First-principles data

- Mg2AlTaO6 in #146: r²SCAN+rVV10 magnetization M 0.00 μ_B/atom
- SrAu2Zn3 in #191: GGA-PBEsol magnetization M 0.00 μ_B/atom
- VO(AsO4) in #85: r²SCAN+rVV10 magnetization M 0.00 μ_B/atom
- ordered Cs1.5Rb0.5O in #166: r²SCAN+rVV10 magnetization M 0.00 μ_B/atom
- CaCuSb in P63/mmc: r²SCAN+rVV10 magnetization M 0.00 μ_B/atom
- Mg3Pd4Ga in Im-3m: GGA-PBEsol magnetization M 0.00 μ_B/atom
- ThIn3 in #221: r²SCAN magnetization M 0.00 μ_B/atom
- Hf2AlB2 in #187: r²SCAN magnetization M 0.00 μ_B/atom
- Sr2MgP2 in #72: r²SCAN+rVV10 magnetization M 0.00 μ_B/atom
- TiCrRh2 in #225: GGA-PBE magnetization M 0.99 μ_B/atom
- Cs3CdBr5 in #140: r²SCAN+rVV10 magnetization M 0.00 μ_B/atom
- NaZrTcH6 in #129: r²SCAN magnetization M 0.00 μ_B/atom
- Ti4CuGe in I422: r²SCAN magnetization M 0.00 μ_B/atom
- Rb2PdCl6 in #164: r²SCAN+rVV10 magnetization M 0.00 μ_B/atom
- PbMgSe2 in R-3m: rev-vdW-DF2 magnetization M 0.00 μ_B/atom
- Ti6BePb2 in #189: r²SCAN (remark: the magnetic order is undecided) magnetization M 0.01 μ_B/atom
- Li2SnCl6 in #162: r²SCANh magnetization M 0.00 μ_B/atom
- TaSeS in #160: r²SCAN (remark: the magnetic order is undecided) magnetization M 0.09 μ_B/atom
- ordered Ga2Ge0.5Si0.5S2 in #160: r²SCAN magnetization M 0.00 μ_B/atom
- brannerite-type ZnV2O6 in #12: r²SCAN magnetization M 0.00 μ_B/atom
- Mo2O6·H2O in #9: r²SCAN magnetization M 0.00 μ_B/atom
- LaRu2Ga2H in #123: r²SCAN magnetization M 0.00 μ_B/atom
- CaNbOCl5 in P1: r²SCAN+rVV10 magnetization M 0.00 μ_B/atom
- LiLa6Sb in #225: GGA-PBEsol magnetization M 0.00 μ_B/atom